Compound & Case & Method & Remark & EB(Cu 2p3/2) − EB(substrate Cu 2p3/2) [eV] \\
\hline
clean (111) surface of Cu2O & surface Cu atom (bonded to O, and to Cl of the adsorbate; 0.6 Å below the adsorbate-free surface's top heavy atom) beside reacted HCl (split into Cl (on Cu) and H (on O)), adsorbed at a surface density of 0.81 × 10¹⁴ per cm² & HSE06 ΔSCF on r²SCAN+rVV10 geometries & its lab check passed, but had no case like this; another termination may be more stable; the surface is metastable, as it has a lower form; includes a rearrangement of the slab; other products may be lower; less sure for a transition metal in a compound & 0.20 \\